Calculations on Cu3Au-type Pt$_3$Hf with DFT-r2SCAN yield an energy above competing phases of -143 meV/atom and a states at Fermi level of 0.05 per eV per atom. With DFT-HSE06, we obtain for GaLuS$_2$ in R3m a calculated band gap of 1.72 eV. Calculations on PtLi$_2$Ge in F$\bar{4}$3m with DFT-r2SCAN yield a density of 8.63 g/cm³, an energy above competing phases of -35 meV/atom and a states at Fermi level of 0.33 per eV per atom. Calculations on manganese(III) chloride in Cc with r2SCAN+U yield a largest atomic moment of 3.79 μB, a magnetisation of 0.48 T and a lead of parallel spins over the best other order of 1 meV per magnetic atom.